Computed values

When SrF2(110) [Fm-3m] on top of CuGaSe2(110) [I-42d] is calculated with r²SCAN+rVV10 with HSE06 band edges, the valence-band offset (SrF2 minus CuGaSe2) is -5.09 eV and the conduction-band offset (SrF2 minus CuGaSe2) is 2.62 eV.

We ran r²SCAN+rVV10 with HSE06 band edges on Cmc21 Sr2Nb2O7(010) on P-4m2 Si3Ge(112) [diamond structure (110)] and found that its valence-band offset (Sr2Nb2O7 minus Si3Ge) is -3.50 eV and its conduction-band offset (Sr2Nb2O7 minus Si3Ge) is -0.277 eV.

When Ga2O3(0001) [R-3c] on top of CdSe(0001)A [P63mc] is calculated with r²SCAN+rVV10 with HSE06 band edges, the valence-band offset (Ga2O3 minus CdSe) is -1.88 eV and the conduction-band offset (Ga2O3 minus CdSe) is 1.29 eV.

When Ag3PO4(110) [P-43n] on top of CoCr2O4(110) [Fd-3m] is calculated with r²SCAN+rVV10 with HSE06 band edges, the valence-band offset (Ag3PO4 minus CoCr2O4) is 0.952 eV and the conduction-band offset (Ag3PO4 minus CoCr2O4) is -1.13 eV.

We ran r²SCAN+rVV10 with HSE06 band edges on BeS(110) [F-43m] on top of Si(111) [Fd-3m] and found that its valence-band offset (BeS minus Si) is -2.15 eV and its conduction-band offset (BeS minus Si) is 0.808 eV.

We ran r²SCAN+rVV10 with HSE06 band edges on Mg2NF(001) [I41/amd] on top of Ba3V2O8(0001) [R-3m] and found that its valence-band offset (Mg2NF minus Ba3V2O8) is 2.53 eV and its conduction-band offset (Mg2NF minus Ba3V2O8) is 0.856 eV.

When Bi4Ge3O12(110) [I-43d] on top of LaAlO3(10-14) [R-3c], coincidence cell 2 is calculated with r²SCAN+rVV10 with HSE06 band edges, the valence-band offset (Bi4Ge3O12 minus LaAlO3) is -0.883 eV and the conduction-band offset (Bi4Ge3O12 minus LaAlO3) is -1.54 eV.

We ran r²SCAN+rVV10 with HSE06 band edges on P4/nmm LaOCl(001) on Pm-3m CsHgF3(100) and found that its valence-band offset (LaOCl minus CsHgF3) is 0.820 eV and its conduction-band offset (LaOCl minus CsHgF3) is 4.09 eV.

When GeS(001) [Pnma] on top of Ge(111) [Fd-3m] is calculated with r²SCAN+rVV10 with HSE06 band edges, the valence-band offset (GeS minus Ge) is -1.03 eV and the conduction-band offset (GeS minus Ge) is -0.0167 eV.

When Ga2O3(100) [C2/m] on top of Ba2ZrO4(001) [I4/mmm] is calculated with r²SCAN+rVV10 with HSE06 band edges, the valence-band offset (Ga2O3 minus Ba2ZrO4) is -1.07 eV and the conduction-band offset (Ga2O3 minus Ba2ZrO4) is -1.51 eV.

When AlP(110) [F-43m] on top of BaSrTi2O6(100) [I4mm] [perovskite (110)] is calculated with r²SCAN+rVV10 with HSE06 band edges, the valence-band offset (AlP minus BaSrTi2O6) is 2.81 eV and the conduction-band offset (AlP minus BaSrTi2O6) is 1.77 eV.

We ran r²SCAN+rVV10 with HSE06 band edges on InGaO3(10-12) [P63/mmc] on top of MgSe2(100) [Pa-3] and found that its valence-band offset (InGaO3 minus MgSe2) is -2.52 eV and its conduction-band offset (InGaO3 minus MgSe2) is -1.88 eV.

When F-43m GaSb(110) on R-3m CuGaO2(01-12) is calculated with r²SCAN+rVV10 with HSE06 band edges, the valence-band offset (GaSb minus CuGaO2) is 1.33 eV and the conduction-band offset (GaSb minus CuGaO2) is -0.496 eV.

When Fm-3m NaCl(100) on F-43m ErNiSb(100) is calculated with r²SCAN+rVV10 with HSE06 band edges (remark: 4f levels left out), the valence-band offset (NaCl minus ErNiSb) is -5.12 eV and the conduction-band offset (NaCl minus ErNiSb) is 1.17 eV.

When YNiBi(110) [F-43m] on top of Si(110) [Fd-3m] is calculated with r²SCAN+rVV10 with HSE06 band edges, the valence-band offset (YNiBi minus Si) is 0.367 eV and the conduction-band offset (YNiBi minus Si) is -0.529 eV.

When Mg2SiO4(100) [Pnma] on top of Ho2O2Se(01-11) [P-3m1] is calculated with r²SCAN+rVV10 with HSE06 band edges (remark: 4f levels left out), the valence-band offset (Mg2SiO4 minus Ho2O2Se) is -1.86 eV and the conduction-band offset (Mg2SiO4 minus Ho2O2Se) is 1.96 eV.